We ran rev-vdW-DF2 on In in place of one Si atom 5.1 Å below the Si/Ti-terminated Ti5Si3(0001) surface (remark: run without spin, though it may be magnetic) and found that its z(In) − z(top atoms of clean surface) is -5.07 Å, its off-site displacement of In is 0.06 Å, its r(In–nearest Ti) is 2.66 Å, its r(In–nearest Si) is 2.97 Å, its net Bader charge of In is -1.24 e and its maximum atomic displacement d_max in the host is 0.20 Å.